PBE+D3(BJ) run on Ti2CS2 (space group I4/mmm), +1% biaxial strain in the (001) plane finished: cell parameter a = 4.089 Å, mass density = 3.413 g/cc, mean nearest-neighbour (NN) spacing = 2.243 Å, d_min(C–first shell) = 2.044 Å, longest C–neighbour distance in the first coordination sphere = 2.044 Å, perpendicular strain ε_⊥ along the (001) normal = -1.103 %
GGA-PBEsol run on GeSi2N4 (space group Pm, no. 6), -1.2% biaxial strain in the (001) plane finished: longest N–neighbour distance in the first coordination sphere = 1.829 Å, perpendicular strain ε_⊥ along the (001) normal = 0.945 %
GGA-PBE run on VTaS5 (space group I4mm, no. 107) finished: volume per atom = 31.4 Å³/atom
GGA-PBEsol run on W2CoNi (space group Pmmm) (remark: doubtful: it includes the strain energy of another functional's geometry) finished: ΔH_f = 0.05 eV/atom